With WC, we obtain for Hf4Zr2VSb2 (Amm2) (remark: doubtful: it includes the strain energy of another functional's geometry) a formation energy of -0.35 eV/atom. Calculations on Al5As2Sb3 (Cm) with MS2 (remark: doubtful: it includes the strain energy of another functional's geometry) yield a formation energy of -0.35 eV/atom. Calculations on SrAg2GaSi (I4mm) with HSE06 hybrid DFT (remark: doubtful: it includes the strain energy of another functional's geometry) yield a formation energy of -0.27 eV/atom. Calculations on Ni$_2$Nb (#139) with r2SCAN+rVV10 (remark: doubtful: it includes the strain energy of another functional's geometry) yield a formation energy of -0.21 eV/atom. Calculations on V2MnBr6 (C2/m) with rVV10 (remark: not the ground state) yield a formation energy of -1.06 eV/atom. Calculations on Pt$_2$Ta$_3$ZrGe$_4$ (#8) with SevenNet-0 (machine-learned potential) yield a formation energy of -0.44 eV/atom. Calculations on W$_6$Si$_3$CN$_2$ (#3) with HSE06 hybrid DFT yield a formation energy of 0.08 eV/atom. Calculations on CsCoF3 (P63/mmc) with r2SCAN+rVV10 (remark: doubtful: the run may have ended in a false, metastable or unconverged electronic or spin state) yield a formation energy of -2.57 eV/atom.